- Co₄FeHf in F-43m, no. 216: r2SCAN magnetisation 1.35 T, spin polarisation at Fermi level -30 %
- La₆MgY₅ in Immm, no. 71: r2SCAN nearest neighbours (La–Mg) 3.55 Å, nearest neighbours (La–Y) 3.57 Å
- AsC₂GeMn₄ in P-6m2, no. 187: r2SCAN mean Bader charge (Mn) 0.96 e, mean Bader charge (Ge) -0.44 e, mean Bader charge (C) -1.39 e, mean Bader charge (As) -0.62 e
- Co₃FeSb₁₂ in R-3, no. 148: r2SCAN log moment slope with log volume 3.02, hydrostatic bulk modulus 88.1 GPa
- Ba₂Bi₂Ca in Cmc2₁, no. 36: r2SCAN+rVV10 shifted to the HSE06 gap refractive index at long wavelengths 2.92, electronic permittivity 8.54, refractive index at 589 nm 3.88, birefringence at long wavelengths 0.034, birefringence at 589 nm 0.335, onset of direct absorption at 1 per μm 1.49 eV
- CCdTi₂ MAX phase: r2SCAN electrons per atom (filled shells, Ti 3d) 2.9, band centre from the Fermi level (filled shells, Ti 3d) -2.03 eV, electrons per atom (filled shells, Cd 4d) 9.9, band centre from the Fermi level (filled shells, Cd 4d) -8.74 eV, electrons per atom (filled shells, C 2p) 3.4, band centre from the Fermi level (filled shells, C 2p) -3.46 eV
- Ge₂IrLa₈ in C2/m, no. 12: r2SCAN states at the Fermi level per eV per atom of its element (La 5d) 0.80, states at the Fermi level per eV per atom of its element (La 4f) 0.078, states at the Fermi level per eV per atom of its element (Ir 5d) 0.13, states at the Fermi level per eV per atom of its element (Ge 4s) 0.019, states at the Fermi level per eV per atom of its element (Ge 4p) 0.23
- O₈SnSrV₂ in C2/c, no. 15: r2SCAN mean Bader basin volume (Sr) 17.7 Å³, mean Bader basin volume (Sn) 9.7 Å³, mean Bader basin volume (V) 7.6 Å³, mean Bader basin volume (O) 16.7 Å³
- Cu₆PtZn₂ in C2/m, no. 12: r2SCAN (remark: metallic, and in good metals electrons carry most of the heat) bulk over shear modulus 3.21, longitudinal sound speed 4.65 km/s, transverse sound speed 2.18 km/s, mean sound speed 2.46 km/s, Debye temperature 316 K, minimum lattice thermal conductivity 0.94 W/(m K)
- Ca3Zn3Ga2 in Cmcm: r2SCAN absorption of a small sphere in water (400 to 700 nm) 22 μm²/μm³, absorption of a small sphere in water (700 to 1350 nm) 5.3 μm²/μm³
- AuMg₂Zn in Cmcm, no. 63: r2SCAN field gradient Vzz (Mg) -1.26 ×10²¹ V/m², field gradient's asymmetry (Mg) 0.61, quadrupole coupling size (Mg) 6.08 MHz, highest NQR line (Mg) 1.72 MHz, field gradient Vzz (Zn) 6.35 ×10²¹ V/m², field gradient's asymmetry (Zn) 0.72
- FrKSb₃ in Fmmm, no. 69: r2SCAN+rVV10 field gradient Vzz (Fr) 14.0 ×10²¹ V/m², field gradient's asymmetry (Fr) 0.52, field gradient Vzz (K) -0.47 ×10²¹ V/m², field gradient's asymmetry (K) 0.93, quadrupole coupling size (K) 0.686 MHz, highest NQR line (K) 0.390 MHz
- Mn₆Mo₂P₃ in Pmmn, no. 59: r2SCAN energy of formation -0.4 eV/atom
- MnO₄Ta in C2/m, no. 12: r2SCAN+U mean Bader basin volume (Mn) 8.1 Å³, mean Bader basin volume (Ta) 9.6 Å³, mean Bader basin volume (O) 14.4 Å³
- Rb3Li2PdF9 in P-3m1: r2SCAN shifted to the HSE06 gap onset of direct absorption at 1 per μm 4.09 eV, calculated onset above band gap 0.28 eV, onset of direct absorption at 10 per μm 4.51 eV, direct absorption at 589 nm 0.00 per μm, efficiency of an ideal solar cell 0.5 μm thick by direct absorption 0.0 %
- YAg2SnCl8 in P2/m: r2SCAN+rVV10 plasma frequency 1.51 eV, rms Fermi velocity 2.93 ×10⁵ m/s, resistivity times mean free path 65.2 ×10⁻¹⁶ Ω m², lowest plasma frequency 0.58 eV, highest plasma frequency 2.26 eV, resistivity times mean free path along best axis 29.9 ×10⁻¹⁶ Ω m²
- CuScSe₃Tl in P2₁/m, no. 11: r2SCAN+rVV10 absorption of a small sphere in water (400 to 700 nm) 6.9 μm²/μm³, absorption of a small sphere in water (700 to 1350 nm) 11 μm²/μm³
- Y3MgAl8 in R3m: r2SCAN electrons per atom (filled shells, Y 4d) 2.3, band centre from the Fermi level (filled shells, Y 4d) -1.94 eV, electrons per atom (filled shells, Al 3p) 2.3, band centre from the Fermi level (filled shells, Al 3p) -3.28 eV
- diphosphorus trisulfide in Pmn2₁, no. 31: r2SCAN+rVV10 mean electron mass 1.40 m_e
- O₇TiV₂ in Pa-3, no. 205: r2SCAN mean electron mass 0.90 m_e
- ZrTiCu in I4mm: r2SCAN colour CIELAB (L*) 83, colour CIELAB (a*) -4, colour CIELAB (b*) -1, colour CIELAB (C*) 4
- Sc4As3P in Cmmm: r2SCAN states at the Fermi level 0.11 per eV per atom
- CoIMnO₆ in P-31c, no. 163: r2SCAN+U electrons per atom (filled shells, Co 3d) 7.1, band centre from the valence band top (filled shells, Co 3d) -2.46 eV, electrons per atom (filled shells, Mn 3d) 5.1, band centre from the valence band top (filled shells, Mn 3d) -1.89 eV, electrons per atom (filled shells, I 5p) 1.4, band centre from the valence band top (filled shells, I 5p) -7.11 eV
- S₃Zr₂ in C2/m, no. 12: r2SCAN interband ε2 (0.5 eV) 4.3, interband ε2 (0.75 eV) 6.5, interband ε2 (1 eV) 21, interband ε2 (1.25 eV) 20, interband ε2 (1.5 eV) 14, interband ε2 (2 eV) 4.3